Computed values

## regular Si-O bond near the interface of the (100) face of orthorhombic HfO₂ on amorphous SiO₂, 0.6 Å into the amorphous SiO2 from interface 1, total charge 0, reaction: Si-O + H2 → Si-H + H-O
HISS results
remark: one path at one site in one model; may include a change elsewhere in the stack; not checked against measurements
energy of the initial state relative to the neutral site alone and H2 in the gas: -0.04 eV
energy of the transition state relative to the neutral site alone and H2 in the gas: 2.85 eV
energy of the final state relative to the neutral site alone and H2 in the gas: 2.21 eV

## amorphous Ga-Zn oxide (Ga:Zn = 1:5), Zn atom (bonded to 5 O; 2.60 Å from the defect) at interstitial H (charge +1; as a hydroxyl; nearest metals Zn at 2.4 Å, Zn at 2.5 Å, Zn at 2.6 Å, Zn at 2.8 Å and Zn at 2.8 Å)
HSE06 on r²SCAN geometries results
remark: such values missed their lab check; a learned potential made the glass
quadrupole coupling C_Q of ⁶⁷Zn: 15.8 MHz

## Ru substituting for Si at the coincidence interface of Si-terminated CoSi2(111) with Ru(0001), one solute atom per 0.86 nm², matched at 7:13 surface cells, rotated by 5.2°, Ru strained by 2% and 2%
r2SCAN results
remark: not checked against measurements; an idealized interface, with no sites tried inside the Ru; the solute relaxes over 1 Å off that site
segregation energy from a substitutional site in bulk CoSi2 (negative if bound) (most stable site): -0.09 eV

## subsurface S interstitial in Mo(111), 1.9 S atoms/nm², most stable site 2.15 to 4.3 Å deep
rev-vdW-DF2 results
remark: metastable, as a structure with a displaced host atom lies over 1 eV lower
height of S above the clean surface's top atoms: -4.22 Å
distance from S to the nearest Mo: 2.16 Å
Bader charge of S: -1.10 e

## β-ZrF4(100) with one added ZrF4 unit, ligand transfer F* + AlCl(CH3)2 → CH3* + AlFCl(CH3), which hands CH3 to the added Zr atom (originally bonded to 6 F), 1.54 nm² cell
r²SCAN+rVV10 results
remark: this method missed its lab check on barriers; a higher saddle may lie on the way; a lower path may exist; a surface atom is also pulled from its site
activation barrier (from the adsorbed state): 1.04 eV
transition-state energy (relative to the separated reactants): -0.61 eV
reverse barrier (from the adsorbed products): 0.86 eV

## amorphous InGaZnO₄ bearing 6.9 OH groups per square nanometer, surface Zn atom (bonded to 3 O, and to O of the adsorbate; 0.8 Å below the adsorbate-free surface's top heavy atom) beside the adsorbed product of the step O-Sn(OMe)3* + H2O → O-Sn(OH)(OMe)2* + MeOH (earlier: Sn(OMe)4 monomer binds at O-H and loses OMe as MeOH), coverage 0.86 per nm²
r²SCAN on r²SCAN+rVV10 geometries results
remark: one small patch, and a learned potential made the glass; the surface is metastable, as it has a lower form; the product may have lower forms
Bader charge of Zn (ground state): 1.30 e
Bader charge of Zn (with the core hole, counting its charge): 1.89 e

## pristine InP(110), surface In atom (bonded to 2 P, and to F and N of the adsorbate; 0.5 Å below the adsorbate-free surface's top heavy atom) beside reacted NF3 (split into N (on In and P), 2 × F (on P) and F (on In)), coverage 0.68 per nm²
r²SCAN on r²SCAN+rVV10 geometries results
remark: other products may be lower
Bader charge of In (ground state): 1.28 e
Bader charge of In (with the core hole, counting its charge): 1.51 e

## MgO [Fm3̄m], nitrogen–nitrogen defect pair (N_O–N_O), charge -1, spin 1/2, about D2h symmetry, nucleus: Mg with 5 O at 2.11 to 2.13 Å and 1 N at 2.12 Å, 2.12 Å from the atom with the most spin, mean of 4 alike
r²SCAN on HSE06 geometries results
quadrupole coupling eQVzz/h of ²⁵Mg: -4.17 MHz
net spin on the atom (in its Voronoi cell): 0.014 electrons

## Al [Fm3̄m], Ag randomly substituted for Al, 12.0 per 100 lattice sites
r²SCAN on PBEsol geometries results
density of states at the Fermi level: 0.36 states/(eV atom)

## β-Si₃N₄(0001) with respective NH₂ and NH surface densities of 6.0 and 6.0 nm⁻², reaction N-SiH2(NEt2)* + NH2 → N-SiH2(NEtCHMe)* + NH3 (hydrogen abstraction by a radical; following N-H* + SiH2(NEt2)2 → N-SiH2(NEt2)* + HNEt2; the grafted Si is bonded to one NH of the surface), 1.50 nm² cell
r²SCAN+rVV10 results
remark: charges from the smooth valence density
Bader charge of the reacting C atom at the transition state: 0.37 e
Bader charge of the reacting H atom at the transition state: 0.17 e
Bader charge of the reacting N atom at the transition state: -0.98 e

## Pb2ZrTiO6 [R3m], As on O's site, on the 9b site with 1 Zr + 1 Ti + 1 Pb neighbours at a mean 2.19 Å
HSE06 results
remark: not checked against measurements
highest stable charge: 7 e

## wurtzite AlN, chromium on the aluminum site, charge +2, spin 1/2, about Cs symmetry, nucleus: Al with 4 N at 1.87 to 1.98 Å, 3.12 Å from the atom with the most spin
PBEsol on HSE06 geometries results
remark: the isotropic part lacks core polarization
isotropic ²⁷Al hyperfine coupling a: 3.13 MHz
axial ²⁷Al hyperfine coupling b (A∥ = a + 2b): 0.48 MHz

## ZnO [P6₃mc], copper on the zinc sublattice at a threading edge dislocation with b = 1/3⟨11-20⟩, Burgers vector 1/3⟨11-20⟩, line along [0001], glide plane (1-100), core structure: 8 ring, one defect per 10.4 Å of line
HSE06 on r²SCAN geometries results
remark: not checked against measurements
most stable charge state (at the core, Fermi level at mid-gap): 0.00 e
most stable charge state (in the bulk, Fermi level at mid-gap): 0.00 e
transition level above the bulk valence band (+1/0, in the bulk): 0.07 eV

## amorphous InGaZnO_x (In/Ga/Zn molar ratio 4/1/1), O atom (bonded to 4 In; 3.48 Å from the defect) at an O vacancy (charge 0; the missing O was bonded to 4 In; nearest metals In at 1.9 Å, In at 2.2 Å, In at 2.3 Å, In at 2.7 Å and In at 3.9 Å)
r2SCAN results
remark: not checked against measurements; a learned potential made the glass; with the core hole its sign may differ
initial-state O 1s binding-energy shift (relative to its element's mean in the defect-free film): 0.13 eV
initial-state O 1s binding-energy shift (relative to the same atom without the defect): 0.07 eV

## reaction Pt(acac)2(g) + 19 O3(g) → Pt(s) + 6 CO2(g) + 4 CO(g) + 19 O2(g) + 7 H2O(g), acac: acetylacetonate
r²SCAN+rVV10//rev-vdW-DF2 results
remark: this method missed its lab check, putting depositions too far uphill
electronic reaction energy: -69.00 eV
reaction free energy with each gas at 1 bar (200 °C): -80.40 eV
reaction free energy with each gas at 1 bar (300 °C): -82.76 eV
reaction free energy with each gas at 1 bar (400 °C): -85.08 eV

## ZrO₂(1̄11) (monoclinic, clean surface), intact adsorbed Zr(NMe2)4, coverage 0.75 per nm²
r²SCAN on r²SCAN+rVV10 geometries results
remark: at best metastable, as a reacted form is lower
shift of the vacuum level by the adsorbate (relative to the adsorbate-free surface): -0.54 eV

## Ge [Fd3̄m], interstitial carbon atom at a 90° Shockley partial dislocation, Burgers vector 1/6⟨112⟩, line along ⟨110⟩, glide plane (111), core structure: glide set, with the double-period reconstruction, one defect per 16.1 Å of line
HSE06 on r²SCAN geometries results
remark: not checked against measurements; an electronic state is unsure
most stable charge state (at the core, Fermi level at mid-gap): 0.00 e
most stable charge state (in the bulk, Fermi level at mid-gap): 0.00 e
transition level above the bulk valence band (+1/0, in the bulk): 0.32 eV
transition level above the bulk valence band (0/-1, in the bulk): 0.70 eV

## tetragonal SrTiO3 [I4/mcm], Re on Ti's site, charge +2, spin 1/2, about C1 symmetry, nucleus: Ti with 6 O at 1.89 to 2.01 Å, 3.95 Å from the atom with the most spin
HSE06 results
remark: not checked against measurements; some of the distortion may be the host's own
quadrupole coupling eQVzz/h of ⁴⁷Ti: 9.41 MHz
field-gradient asymmetry η: 0.33

## Al(CH₃)₂F/Ni₂Al₃(101̄1) (Al-terminated)
optB88-vdW//rev-vdW-DF2 results
remark: the same calculation in rev-vdW-DF2 missed its lab check
adsorption energy (negative if bound): -1.82 eV
formation energy (against Al(s), CH4(g), HF(g) and H2(g)): -2.15 eV

## Si [Fd-3m], interstitial Fe at the extrinsic stacking fault on (111), charge 0
HSE06 on r²SCAN geometries (VASP) results
remark: not checked against measurements
segregation energy (on the site in or beside the fault that is lowest in r2SCAN, but not in this method, negative if bound): 0.110 eV

## hexagonal La₂O₃ [P3̄m1], cobalt on the lanthanum site, charge +2, spin 3, about Cs symmetry, nucleus: O with 1 Co at 1.84 Å and 3 La at 2.40 Å, 1.84 Å from the atom with the most spin
r²SCAN on HSE06 geometries results
remark: a lower, rearranged state exists
quadrupole coupling eQVzz/h of ¹⁷O: -3.18 MHz
net spin on the atom (in its Voronoi cell): 0.343 electrons

## Si₂N₂O, O PKA, sinoite structure, axes c < b < a, bonded to 2 Si, 200-atom cell at 0 K, kicked along [-0.39 1 -0.21], 48° from pointing at a bonded neighbour, on a line that passes 0.6 Å from the N atom 2.6 Å ahead
r²SCAN molecular dynamics results
remark: this method missed its lab check in oxides; from the kinematics of one head-on collision with a free atom
minimum Xe ion energy to give the threshold recoil (for any lasting damage): 55.8 eV
minimum electron energy to give the threshold recoil (for any lasting damage): 139 keV

## one Ga atom on free-standing monolayer 1H-MoTe2 with one Mo vacancy
r²SCAN+rVV10 results
remark: this method missed its lab check
binding energy (at its deepest site, against the free atom, positive if bound): 4.02 eV
energy relative to bulk Ga (at its deepest site): -0.99 eV
energy relative to an adatom on the pristine sheet (at its deepest site): -2.63 eV

## O vacancy with 2 N in place of 2 O beside it near the interface of Al2O3 on Al0.25Ga0.75N(0001), 0.8 Å into the amorphous Al2O3 from interface 1, the Ga face, (0001), of Al0.25Ga0.75N against Al2O3
HSE06 results
remark: one site in one model
net spin moment (charge state +3): 1 μB
largest Hirshfeld spin of one atom, on N (charge state +3): 0.40 μB

## stibnite Sb2S3 [Pnma], C on S's site, on the 4c site with 3 Sb neighbours at a mean 2.72 Å, in the growth that favours it most, with chemical potentials relative to the elements of 0 eV for C and -0.53 eV for S
r²SCAN+rVV10 with HSE06 band edges results
remark: not checked against measurements
formation energy with Fermi level at valence band top (charge +5): -0.10 eV
formation energy with Fermi level at valence band top (charge +4): 0.45 eV
formation energy with Fermi level at valence band top (charge +3): 1.34 eV
formation energy with Fermi level at valence band top (charge +2): 1.76 eV
formation energy with Fermi level at valence band top (charge +1): 3.22 eV
formation energy with Fermi level at valence band top (charge 0): 3.60 eV

## clean ZrN(100), ordered monolayer of the amine C4H11N (R-NH2 → RNH2*, R = butyl), 4.77 molecules per nm², 1 per cell
optB88-vdW on rev-vdW-DF2 geometries results
remark: not checked against measurements; noisy by about 0.05 eV
work function of the uncoated surface: 2.71 eV

## fourth transition state in the aqueous cleavage of the Si-O bond of Si(NH2)3-OSiH3 (a cluster model of silicon oxynitride) by HF with H3PO4, 3 further explicit waters, etchant at 1 mol/L, its parts already together, associative path; at this point: Si-O forms and H transfer
B3LYP-D4/C-PCM results
Si-O distance (bond to the leaving group): 1.629 Å
magnitude of the imaginary frequency: 76 cm-1
Si-O distance (forming bond): 3.093 Å
angle between the forming bond and the bond to the leaving group: 172 degrees

## zinc-blende GaP [F4̄3m], vacancy–hydrogen defect pair (V_P–Hᵢ), charge -1, spin 1/2, about Cs symmetry, nucleus: P with 4 Ga at 2.35 to 2.39 Å, 2.39 Å from the atom with the most spin, mean of 2 alike
HSE06 results
net spin on the atom (in its Voronoi cell): 0.052 electrons
net s spin on the atom (in its PAW sphere): 0.005 electrons
net p spin on the atom (in its PAW sphere): 0.020 electrons
net d spin on the atom (in its PAW sphere): 0.003 electrons

## elementary step SiH₂Cl₂* → SiH₂Cl* + Cl* on the Ni/Si-terminated NiSi(111) surface precovered by 1.3 iPr-amd nm⁻², 1.54 nm² cell, iPr-amd: N,N'-diisopropylacetamidinate
RPBE//rev-vdW-DF2 results
remark: not checked against measurements
reaction energy (each species adsorbed separately): -0.80 eV

## monoclinic HfO2 [P21/c], C on O's site next to interstitial Cu, charge -1, on the O site with 4 Hf at 2.14 to 2.25 Å, atom: Cu with 3 O at 1.90 to 2.44 Å, 1 C at 1.92 Å and 5 Hf at 2.57 to 2.81 Å, part of the defect
r2SCAN results
Bader charge of Cu (ground state): 0.46 e

## amorphous gallium-zinc oxide (1:2 Ga:Zn), Ga atom (neighbours O at 1.84, 1.88 and 1.91 Å; H at 1.54 Å; nearest metal Zn at 2.79 Å; 1.54 Å from the defect) at an O vacancy holding one H (charge -1; as H on metal; the missing O was bonded to 3 Ga; nearest metals Ga at 1.5 Å, Ga at 1.9 Å, Ga at 2.0 Å, Zn at 2.5 Å and Zn at 3.4 Å)
HSE06 ΔSCF on r²SCAN geometries results
remark: not checked against measurements; a learned potential made the glass; it may ionize in a larger cell; metals trap two of the electrons, and in HSE06 such forms are almost never as stable as charge +1; without the cell's charged background, about 0.2 eV higher per unit of positive charge
core-level Ga 2p binding-energy shift (relative to its element's mean in the defect-free film): -0.55 eV

## interstitial H in amorphous In-Si-O with an In/Si atomic ratio of 5/1, mean over sites, Fermi level at the conduction band minimum, against ½H2
r2SCAN results
remark: a learned potential made the glass; not checked against measurements; some of its traps are shallow in r2SCAN, and may ionise in a larger cell
formation energy (charge -1): 0.66 eV